Simulation summary

## C6N6Se3 (P21, no. 4), at 2 GPa
r2SCAN+D3(BJ) results
effective mass of electrons: 1.67 mₑ

## BaSrHf2O6 (P4/mmm)
r2SCAN+rVV10 results
effective mass of electrons: 0.48 mₑ

## Cl6Na3Sc (R3, no. 146)
DFT-PBEsol results
remark: doubtful
effective mass of electrons: 5.68 mₑ

## tetragonal BiBrO
r2SCAN+rVV10 results
effective mass of electrons: 0.37 mₑ

## Cs2InSb (P21/m, no. 11), -0.5% uniaxial strain along [010]
AM05 results
remark: doubtful
effective mass of electrons: 0.59 mₑ

## Cd2GaLiSSe3 (P1, no. 1)
DFT-r2SCAN results
effective mass of electrons: 0.19 mₑ

## Mg2Pb2SSe3 (P4mm, no. 99), +1.5% biaxial strain in the (110) plane
DFT-r2SCAN results
effective mass of electrons: 0.43 mₑ

## tetragonal O3SrZr
DFT-r2SCAN results
effective mass of electrons: 0.68 mₑ

## GdVO4 (I41/amd), +0.75% biaxial strain in the (100) plane
DFT-PBEsol results
effective mass of electrons: 1.04 mₑ

## As4Pd4Zr3 (I-42m, no. 121)
DFT-PBEsol results
effective mass of electrons: 0.40 mₑ

## Br5CaTi (C2/c, no. 15)
HISS results
remark: doubtful
effective mass of electrons: 2.81 mₑ

## BiFPbSe2 (P4/nmm, no. 129)
MS2 results
effective mass of electrons: 0.17 mₑ

## C22H12O2 (P1, no. 1)
DFT (LDA) results
effective mass of electrons: 1.60 mₑ

## LuTe2Tl (P63/mmc, no. 194)
DFT-PBEsol results
effective mass of electrons: 0.29 mₑ

## CIN (Pmmn, no. 59)
r2SCAN+D3(BJ) results
remark: doubtful: it relaxed to a cell whose proportions differ from the given one's by over 8%
effective mass of electrons: 1.12 mₑ

## BeF4K2 (I-42m, no. 121)
DFT-PBEsol results
effective mass of electrons: 0.64 mₑ

## C2F2O4Xe (C2/m, no. 12)
rVV10 results
effective mass of electrons: 2.28 mₑ

## CH3F (P21/c, no. 14)
rVV10 results
effective mass of electrons: 1.07 mₑ

## 3R-CuGaO2, +1.5% uniaxial strain along [11-20]
GLLB-SC results
effective mass of electrons: 0.44 mₑ

## NaGaCl3Br (Cm), -3.6% uniaxial strain along [010]
DFT-PBEsol results
effective mass of electrons: 0.61 mₑ

## C6F4Cl2 (P21/c)
HSE06+D3(BJ) results
remark: doubtful
effective mass of electrons: 0.67 mₑ

## ilmenite-type O3SnZn (R-3, no. 148), -3% uniaxial strain along [0001]
mBJ results
effective mass of electrons: 0.31 mₑ

## C22H14N2O2S (C2/c, no. 15), +0.8% biaxial strain in the (100) plane
rVV10 results
remark: doubtful
effective mass of electrons: 4.12 mₑ

## GeHfO3 (Pm-3m), at 3 GPa
TASK results
effective mass of electrons: 0.32 mₑ

## C6H5IN2 (P-1, no. 2), at 4 GPa
rVV10 results
effective mass of electrons: 1.19 mₑ

## CO2 phase I, at 1.5 GPa
TASK results
remark: doubtful
effective mass of electrons: 6.41 mₑ

## BaSe3Si (C2/m, no. 12)
GLLB-SC results
effective mass of electrons: 0.78 mₑ

## InO3Sn (P-31m, no. 162)
DFT-HSE06 results
effective mass of electrons: 0.23 mₑ

## C4HN5 (P21/c, no. 14), +0.8% biaxial strain in the (010) plane
r2SCAN+rVV10 results
effective mass of electrons: 2.52 mₑ

## MgPb2Sn2Te5 (R3m, no. 160)
DFT-PBEsol results
remark: doubtful: the gap is so narrow that the bands may be inverted
effective mass of electrons: 0.13 mₑ

## 3R-MoS2
DFT (LDA) results
effective mass of electrons: 0.57 mₑ
expt.: MoS2 (P63/mmc): electron mass = 0.85 m_e (approximate, electron-doped surface layer, density of order 1e13 cm-2, ARPES)

## AlO8RbSe2 (P-3m1, no. 164), at 8 GPa
DFT-PBEsol results
effective mass of electrons: 0.50 mₑ